At the r2SCAN+rVV10 on rev-vdW-DF2 geometries level, an ordered monolayer of the alkyne C12H5F17 (R-C≡CH → RCC* + ½ H2, R = 1H,1H,2H,2H-perfluorodecyl) on clean iridium (111) surface (packing density 3.14 molecules/nm², 2 per supercell) (remark: not checked against measurements) shows a surface work function prior to functionalisation of 5.65 eV.
According to BEEF-vdW on rev-vdW-DF2 geometries, an ordered monolayer of the carboxylic acid C7H5F9O2 (R-COOH → RCOO* + ½ H2, R = 1H,1H,2H,2H-perfluorohexyl) on bare W(110) (3.54 molecules per nm², 1 per cell) (remark: not checked against measurements) has a surface work function prior to functionalisation of 5.06 eV.